Simulation summary

In the lab, HfSSe (CdI2 type, P-3m1) shows an electronic permittivity of 9.8 (in the basal plane, 298 K, infrared reflectance). With PBE+D3(BJ), we obtain for HfSSe (C2/m) (remark: doubtful) a mean clamped-ion dielectric constant of 10.83 and an orientationally averaged refractive index in the long-wavelength limit of 3.291.
Calculations on orthorhombic As4Cd2SbV (Pmm2, #25) with DFT (PBEsol) yield a volume of 26 A^3/atom.